Computed values

We ran RPBE on a Si dangling bond (backed by three Si, a centre of the Pb family) near the interface of nitrided SiO2 on Si(001) (1.0 Å into the Si from interface 1, total charge 0, reaction: Si• + H2 → Si-H + H) (remark: one path at one site in one model; the same calculation in HSE06 missed its lab check) and found that its reaction energy from isolated reactants to isolated products is 1.55 eV.
When a Zn atom (bonded to 4 O; 3.93 Å from the defect) at interstitial H (charge -1; as a hydroxyl; nearest metals Zn at 2.5 Å, In at 2.6 Å, In at 2.8 Å, Zn at 2.8 Å and In at 3.5 Å) in non-crystalline In-Zn oxide of metal composition In:Zn = 1:1 is calculated with r2SCAN (remark: not checked against measurements; a learned potential made the glass; it may ionize in a larger cell; metals trap two of the electrons, and in HSE06 such forms are almost never as stable as charge +1; includes a lasting rearrangement of the glass; without the cell's charged background, about 0.2 eV higher per unit of positive charge; with the core hole its sign may differ), the initial-state Zn 1s binding energy relative to the average for zinc in the defect-free film is 0.10 eV and the initial-state Zn 1s core-level shift (CLS) from the same atom's binding energy in the pristine structure is 0.34 eV.